Computed values

La$_2$AuGe(110) surface (space group P4/mmm), film thickness 7.7 Å
functional: BEEF-vdW
mean density of states in a window of roughly ±0.2 eV centred on E$_F$: 0.854 states/eV per atom

Cs2HfCl5I (space group I4mm)
functional: GGA-PBEsol
directional harmonic mean hole mass ⟨1/m$_h$*⟩⁻¹: 0.898 m₀
isotropic shear modulus μ (Hill approximation): 5.91 GPa
aggregate Young's modulus Y (VRH): 14.92 GPa
C11: 19.83 GPa
C12: 5.42 GPa
C13: 7.41 GPa

Hf3TaAl2C2 (space group P3m1), neutral Hf vacancy (site 1 of 3), 32-atom cell, from the pure elements
functional: r²SCAN
E$_f$: 4.63 eV

AgBiF4 (space group I41md), (100) surface, 11.5 Å film
functional: HSE
calculated smallest direct gap: 3.833 eV

UFe2P2 (space group P4/nmm)
functional: GGA-PBEsol
spin polarization near E$_F$: 19.09 %
maximum site-projected spin moment: 0.328 μ_B

HfZr$_2$Ag, thin film exposing the (110) face, slab thickness of about 9 Å
functional: HISS
calculated E$_g$: 0.00 eV

MnRh5Se8 (space group I-4m2)
functional: PBEsol+DMFT
largest long-lived d-shell local moment in the paramagnetic state: 3.765 μ_B
maximum instantaneous local moment of a d shell: 3.909 μ_B

ordered Sn$_{0.5}$Si$_2$Ge$_{1.5}$C (space group Imm2)
functional: r2SCAN+D3(BJ)
average volume per atom: 17.1 Å³ per atom